## SiHCl3 on alpha-cristobalite SiO2(101) bearing 4.9 surface Si-CH3 groups per nm², coverage 0.61 per nm², intact
rev-vdW-DF2//r2SCAN+rVV10 results
remark: not checked against measurements
adsorption energy E_ads (negative = exothermic): -0.30 eV

## NH3 on fluorinated α-Al2O3(0001), bridging F density 15.3 × 10¹⁴ cm⁻², coverage 0.73 per nm², intact
rev-vdW-DF2//r2SCAN+rVV10 results
remark: not checked against measurements
adsorption energy E_ads (negative = exothermic): -0.15 eV

## BuSH adsorbed on bare Cu(111), coverage 1.14 per nm², intact
vdW-DF2 results
remark: the same calculation in r2SCAN+rVV10 missed its lab check
adsorption energy E_ads (negative = exothermic): -0.63 eV

## Ta(NtBu)(NEt2)3 adsorbed on Mo(110), with half a layer of O in threefold hollows (2×1), coverage 0.55 per nm², intact
r2SCAN+rVV10 results
remark: not checked against measurements
adsorption energy E_ads (negative = exothermic): -2.26 eV

## SiMe3Cl adsorbed on bare RuO2(110), coverage 0.85 per nm², intact
rev-vdW-DF2 results
remark: the same calculation in r2SCAN+rVV10 missed its lab check; at best metastable, as a reacted form is lower in r2SCAN+rVV10
adsorption energy E_ads (negative = exothermic): -1.30 eV

## (CH3)3CNH2/Rh(111)
RPBE//rev-vdW-DF2 results
remark: the same calculation in rev-vdW-DF2 missed its lab check
E_ads (negative if bound): -0.32 eV
ΔE_form with CH4, NH3 and H2 gases as the energy reference: 3.01 eV

## Hf(NMe2)4 adsorbed on hydroxylated monoclinic ZrO2(-111), with 4.5 bridging OH per nm², coverage 0.75 per nm², intact
r2SCAN+rVV10 results
remark: not checked against measurements; a bond of the surface opens
adsorption energy E_ads (negative = exothermic): -2.99 eV

## SiCl3F bound to the silicon-terminated (10-11) face of hexagonal-phase MoSi2
rev-vdW-DF2 results
remark: this method missed its lab check
E_ads (negative if bound): -0.41 eV
ΔE_form (ref. HF(g), SiH4(g), HCl(g), H2(g)): -4.05 eV

## C2H6 on hydroxylated m-HfO2(-111) (2.3 terminal OH, 2.3 bridging OH, 2.3 H2O per nm²), coverage 0.76 per nm², intact
r2SCAN+rVV10 results
remark: not checked against measurements
adsorption energy E_ads (negative = exothermic): -0.39 eV

## RuO4 adsorbed on fluorinated β-Ga2O3(010) with 2.9 terminal and 8.7 bridging F per nm², coverage 0.73 per nm², intact
HSE06-D3//r2SCAN+rVV10 results
remark: not checked against measurements; the surface is metastable, as it has a lower form
adsorption energy E_ads (negative = exothermic): -1.00 eV

## F adatom on the Ir(211) surface with an initial H areal density of 5.5 nm⁻², 1.09 nm² cell
rev-vdW-DF2 results
remark: this method missed its lab check on clean surfaces
E_ads (negative if bound): -3.67 eV
weakening of adsorption relative to the clean surface (positive if weaker): 0.59 eV

## atomic Cl adsorbed on Si-terminated C54-TiSi2(111) precovered with 8.8 Br per nm², 1.36 nm² cell
rev-vdW-DF2 results
remark: this method missed its lab check on clean surfaces; the surface itself rearranges; an adsorbed state may be short-lived; the layer has a lower arrangement that the search missed; the search may have missed a lower arrangement of the layer; may include a further rebuilding of the surface; the layer is metastable
E_ads (negative if bound): -2.96 eV
weakening of adsorption relative to the clean surface (positive if weaker): 0.34 eV